| Crystal | Symmetry | Case | Theory | Remark | Result |
|---|---|---|---|---|---|
| NaAlMo2O8 | C2/c, monoclinic | - | r2SCAN | - | strongest Raman line 987 cm-1; strongest Raman line percent of area 32; strongest Raman line efficiency 230 ×10⁻⁹ per cm per sr; total Raman efficiency 730 ×10⁻⁹ per cm per sr; mean electronic permittivity 3.14 |
| ordered Hf0.5Ti0.5Se2 | P2/m, monoclinic | CB electrons | r²SCAN with spin–orbit coupling | The undoped crystal's own electrons and holes change the coefficient by 10 μV/K or more up to 10²⁰ per cm³ at 300 K, up to 10²⁰ at 600 K and up to 10²¹ at 900 K, and the second set's often at heavier doping and lower temperature too. Those values, of which some even have their sign reversed, hang on the overlap, and on giving electrons and holes the same relaxation time. r2SCAN can close a real gap. HSE06 gives these bands a gap of 0.27 eV | Seebeck coefficient at 300 K (doping 1e+18 per cm³) 8 μV/K; Seebeck coefficient at 300 K (doping 1e+19 per cm³) -7 μV/K; Seebeck coefficient at 300 K (doping 1e+20 per cm³) -96 μV/K; Seebeck coefficient at 300 K (doping 1e+21 per cm³) -80 μV/K |